{"compound": "amorphous Si3N4 with surface densities of 4.3 NH2 and 4.3 NH per nm²", "system": "reaction [C5HF6O2]* + HfCp(NMe2)3 → NMe2* + [C5HF6O2]Hf(C5H5)(NMe2)2 (HfCp(NMe2)3 = (cyclopentadienyl)tris(dimethylamido)hafnium) at a full inhibitor layer of hexafluoroacetylacetone (enol) (bound by Hhfac + NH2* → C5HO2F6* + NH3; 1.7 per nm²), less one molecule per cell,, 1.16 nm² cell, gas at 10 Pa", "method": "transition-state theory on optB88-vdW//r2SCAN+rVV10", "remark": "not checked against measurements; a higher saddle may lie on the way; from a constrained structure, not a true saddle; its edge-sharing tetrahedra may be unusually reactive; one patch of a glass that a learned potential made; other bonds change too; the slab has a lower form; with estimated vibrations", "log10(net TOF / s⁻¹) at 150 °C, without competing reactions": -18.3, "log10(net TOF / s⁻¹) at 250 °C, without competing reactions": -15.2, "log10(net TOF / s⁻¹) at 350 °C, without competing reactions": -13.4}
{"compound": "a-SiO2 with an OH site density of 4.1 sites/nm²", "system": "reaction Ru(chd)(CO)3 → Ru(chd)(CO)2* + CO (Ru(chd)(CO)3 = tricarbonyl(1,3-cyclohexadiene)ruthenium) at a full inhibitor layer of acetic acid (bound by AcOH + OH* → C2H3O2* + H2O; 3.4 per nm²), 1.45 nm² cell, gas at 10 Pa", "method": "transition-state theory on optB88-vdW//r2SCAN+rVV10", "remark": "not checked against measurements; one patch of a glass that a learned potential made; the slab has a lower form; with estimated vibrations", "log10(net TOF / s⁻¹) at 150 °C, without competing reactions": -9.1, "log10(net TOF / s⁻¹) at 250 °C, without competing reactions": -7.4, "log10(net TOF / s⁻¹) at 350 °C, without competing reactions": -6.2}
{"compound": "pristine (100) surface of TiN", "system": "reaction [C2H5O]* + MoCl5 → Cl* + [C2H5O]MoCl4 at a full inhibitor layer of ethanol (bound by EtOH → C2H5O* + ½ H2; 6.7 per nm²), 1.78 nm² cell, gas at 10 Pa", "method": "transition-state theory on rev-vdW-DF2//r2SCAN+rVV10", "remark": "not checked against measurements; each molecule is taken to wait as the bound ion; from a constrained structure, not a true saddle; the adsorbed precursor is ionized, so this holds only at about one per cell; the separated products may be too high; with estimated vibrations", "log10(net TOF / s⁻¹) at 250 °C, without competing reactions": -12.7, "log10(net TOF / s⁻¹) at 400 °C, without competing reactions": -10.4, "log10(net TOF / s⁻¹) at 550 °C, without competing reactions": -8.9}
{"compound": "bare Mo(110)", "system": "reaction MoO2(acac)2 → C10H13MoO6* + H* (by C-H scission; MoO2(acac)2 = bis(acetylacetonato)dioxomolybdenum) at a full inhibitor layer of acetylacetone (enol) (bound by Hacac → C5H7O2* + ½ H2; 3.3 per nm²), less one molecule per cell,, 1.54 nm² cell, gas at 10 Pa", "method": "transition-state theory on optB88-vdW//r2SCAN+rVV10", "remark": "not checked against measurements; assumes that the H is carried off; the inhibitors move aside, over an unknown barrier; with estimated vibrations", "log10(net TOF / s⁻¹) at 150 °C, without competing reactions": 4.0, "log10(net TOF / s⁻¹) at 250 °C, without competing reactions": 4.1, "log10(net TOF / s⁻¹) at 350 °C, without competing reactions": 4.1}
{"compound": "a-HfO2 with an OH site density of 6.7 sites/nm²", "system": "reaction O-[C4H12NSi]* + Hf(NEtMe)4 → O-Hf(NEtMe)3* + [C4H12NSi]NEtMe (Hf(NEtMe)4 = tetrakis(ethylmethylamido)hafnium) at a full inhibitor layer of bis(dimethylamino)dimethylsilane (bound by SiMe2(NMe2)2 + H* → SiC4H12N* + C2H7N; 1.7 per nm²), less one molecule per cell,, 1.19 nm² cell, gas at 10 Pa", "method": "transition-state theory on optB88-vdW//r2SCAN+rVV10", "remark": "not checked against measurements; crowded by its periodic images; from a constrained structure, not a true saddle; one patch of a glass that a learned potential made; with estimated vibrations", "log10(net TOF / s⁻¹) at 150 °C, without competing reactions": -7.9, "log10(net TOF / s⁻¹) at 250 °C, without competing reactions": -4.8, "log10(net TOF / s⁻¹) at 350 °C, without competing reactions": -4.7}
{"compound": "Ru (0001), bare", "system": "reaction Ru(EtCp)2 → C14H17Ru* + H* (by C-H scission; Ru(EtCp)2 = bis(ethylcyclopentadienyl)ruthenium) at a full inhibitor layer of trichloro(propyl)silane (bound by Si(nPr)Cl3 → SiC3H7Cl* + 2 Cl*; 1.3 per nm²), less one molecule per cell,, 1.57 nm² cell, gas at 10 Pa", "method": "transition-state theory on rev-vdW-DF2//r2SCAN+rVV10", "remark": "not checked against measurements; assumes that the H is carried off; with estimated vibrations", "log10(net TOF / s⁻¹) at 150 °C, without competing reactions": 4.2, "log10(net TOF / s⁻¹) at 250 °C, without competing reactions": 4.1, "log10(net TOF / s⁻¹) at 350 °C, without competing reactions": 4.1}
{"compound": "a-Al2O3 with an OH site density of 7.2 sites/nm²", "system": "reaction Mo(CO)6 → Mo(CO)5* + CO at a full inhibitor layer of butylamine (bound by BuNH2 + OH* → C4H10N* + H2O; 3.6 per nm²), 1.11 nm² cell, gas at 10 Pa", "method": "transition-state theory on optB88-vdW//r2SCAN+rVV10", "remark": "not checked against measurements; an unconfirmed saddle; one patch of a glass that a learned potential made; the separated products may be too high; the slab has a lower form; with estimated vibrations", "log10(net TOF / s⁻¹) at 150 °C, without competing reactions": -9.3, "log10(net TOF / s⁻¹) at 250 °C, without competing reactions": -7.8, "log10(net TOF / s⁻¹) at 350 °C, without competing reactions": -6.7}
{"compound": "Cl/Si(100)-(2×1) at one Cl per dimer atom", "system": "reaction Cl* + SiHCl3 → H* + SiCl4, 1.18 nm² cell, gas at 10 Pa", "method": "transition-state theory on HSE06-D3(BJ)//r2SCAN+rVV10", "remark": "r2SCAN+rVV10 missed its lab check on sticking probabilities", "log10(net TOF / s⁻¹) at 150 °C, without competing reactions": -19.6, "log10(net TOF / s⁻¹) at 250 °C, without competing reactions": -16.0, "log10(net TOF / s⁻¹) at 350 °C, without competing reactions": -13.4, "log10(net TOF / s⁻¹) at 450 °C, without competing reactions": -11.6}
{"compound": "Cu (111), bare", "system": "reaction Hf(NMe2)4 → Hf(NMe2)3* + NMe2* (Hf(NMe2)4 = tetrakis(dimethylamido)hafnium) at a full inhibitor layer of butyl(dimethylamino)dimethylsilane (bound by SiMe2(nBu)(NMe2) → SiC8H20N* + ½ H2; 1.3 per nm²), 1.48 nm² cell, gas at 10 Pa", "method": "transition-state theory on optB88-vdW//r2SCAN+rVV10", "remark": "not checked against measurements; an unconfirmed saddle; the inhibitors move aside, over an unknown barrier; the product can fall back, so it assumes a further step that takes 1 s; with estimated vibrations", "log10(net TOF / s⁻¹) at 150 °C, without competing reactions": -21.3, "log10(net TOF / s⁻¹) at 250 °C, without competing reactions": -20.8, "log10(net TOF / s⁻¹) at 350 °C, without competing reactions": -20.4}
{"compound": "Cu2O(100) with 5.6 bridging OH/nm² (model of native copper oxide)", "system": "reaction HfI4 → HfI3* + I* (with one of the surface's OH pulled off it and onto the Hf in the product's settled form), 1.43 nm² cell, gas at 10 Pa", "method": "transition-state theory on optB88-vdW//r2SCAN+rVV10", "remark": "r2SCAN+rVV10 missed its lab check on sticking probabilities; a lower path may exist; includes a rearrangement of the surface; the saddle covers only part of the step", "log10(net TOF / s⁻¹) at 150 °C, without competing reactions": 4.0, "log10(net TOF / s⁻¹) at 250 °C, without competing reactions": 3.9, "log10(net TOF / s⁻¹) at 350 °C, without competing reactions": 3.9, "log10(net TOF / s⁻¹) at 450 °C, without competing reactions": 3.1}